DFT results

Task: estimate the DD-RSH-CAM result for arsenic on the hafnium site (As_Hf) in ordered Hf0.5Zr0.5O2 [P-1] (ordered phase of the alloy).
Answer: distance from the As atom to its nearest neighbour, O (charge +1) 1.79 Å, displacement of the As atom from the lattice site (charge +1) 0.25 Å, distance from the As atom to its nearest neighbour, O (charge -1) 1.79 Å and displacement of the As atom from the lattice site (charge -1) 0.43 Å